Computed values

At the r2SCAN level, the Ca-Pd-Bi compound CaPd<sub>3</sub>Bi (Imma) shows a density of states at the Fermi energy of 0.33 per eV per atom.
At the r2SCAN level, BaCaAu4In2 (R-3m) shows an In 5p electron count per atom (filled states) of 2.6 and a band center ε_5p − E<sub>F</sub> of occupied In states of -2.96 eV.
At the r2SCAN level, YRh<sub>6</sub>Sb<sub>4</sub> (yttrium rhodium antimonide) (P-6m2) shows an incompressibility of 168 GPa.
At the r2SCAN level, LuRu4B4 (I41/acd) shows a free-carrier plasma energy without interband screening of 2.10 eV, a lowest principal unscreened plasma frequency of 1.85 eV, a lowest-energy plasmon of 23.72 eV, an opaque-surface solar absorptance α<sub>sol</sub> of 44 %, a visible transmittance T<sub>vis</sub> at a film thickness of 10 nm of 17 % and a width of the hyperbolic region of 0.00 eV.
According to r2SCAN, Zr<sub>4</sub>CSe<sub>5</sub> (C2/m) has a Zr 4d partial density of states at the Fermi level per eV per Zr atom of 0.63, a C 2p partial density of states at the Fermi level per eV per C atom of 0.052 and a Se 4p partial density of states at the Fermi level per eV per Se atom of 0.16.
According to r2SCAN, the Cr-Rh-Ir compound CrRhIr (I4mm) has a volume of 13.7 Å³/atom.
At the r2SCAN level, the La-Pt-Ga compound La<sub>3</sub>Pt<sub>3</sub>Ga<sub>8</sub> (C2/m) shows a width of the hyperbolic region of 0.00 eV and a ⟨ε<sub>2</sub>^inter⟩ (800–2500 nm) of 44.
According to r2SCAN shifted to the HSE06 gap + spin-orbit coupling, NaLiTlSb (sodium lithium thallium antimonide) (F-43m) has a long-wavelength index of refraction of 6.54, an electronic part of the relative permittivity (ε<sub>el</sub>) of 42.8, a 589 nm refractive index of 2.29, a photon energy hν at the 1 per micron onset of direct absorption of 0.33 eV, a theoretical absorption threshold measured from the band-gap energy of 0.11 eV and a photon energy hν at the 10 per micron onset of direct absorption of 0.74 eV.
According to r2SCAN, the Ti-Pt-Zn compound Ti<sub>2</sub>PtZn<sub>2</sub> (I4/mmm) has an enthalpy of formation of -0.52 eV atom⁻¹.
According to r2SCAN, SmFe₄Al₈ (I4/mmm) has an incompressibility of 114 GPa.
According to HSE06, Fr<sub>2</sub>AgF<sub>4</sub> (francium silver fluoride) (Cmce) has a theoretical energy gap of 2.51 eV.
At the r2SCAN level, CaZr2Zn9 (R-3m) shows a mean Bader basin volume V<sub>Bader</sub> of Ca of 13.7 Å^3, a mean Bader basin volume V<sub>Bader</sub> of Zr of 17.1 Å^3 and a mean Bader basin volume V<sub>Bader</sub> of Zn of 16.9 Å^3.
According to r2SCAN+rVV10 shifted to the HSE06 gap, SnSeS (C2/m) has a RI (589 nm, ⊥ bc plane) of 2.90, a n (E ∥ c, λ = 589 nm) of 3.09 and a n (E ∥ b, λ = 589 nm) of 3.12.
At the r2SCAN level, Ag<sub>5</sub>ScF<sub>8</sub> (silver scandium fluoride) (I-4) shows a CBM effective mass of 0.50 mₑ.
According to r2SCAN+rVV10, C10H14MnN8O2 (P-1) has a CBM effective mass of 38.00 mₑ.
At the r2SCAN+U shifted to the HSE06 gap level, SrMoO3 (Ibam) shows a long-wavelength index of refraction of 2.67, an electronic part of the relative permittivity (ε<sub>el</sub>) of 7.13, a zero-frequency electronic birefringence Δn(0) of 0.872, an optical birefringence at 589 nm of 1.172, a photon energy hν at the 1 per micron onset of direct absorption of 1.65 eV and a theoretical absorption threshold measured from the band-gap energy of 0.47 eV.